First-principles data

| compound | symmetry | theory | result |
|---|---|---|---|
| OsPt2 | P-3m1 | GGA-PBEsol | mass density 21.97 g/cm3; average nearest-neighbor distance 2.696 angstrom; length of lattice vector a 2.749 angstrom; c 6.705 angstrom; average distance from the Os site to its 12 nearest neighbors 2.722 angstrom |
| RuCu2Ag | F-43m | r²SCAN | mass density 10.03 g/cm3; average nearest-neighbor distance 2.624 angstrom; length of lattice vector a 6.060 angstrom; average distance from the Ag site to its 8 nearest neighbors 2.624 angstrom |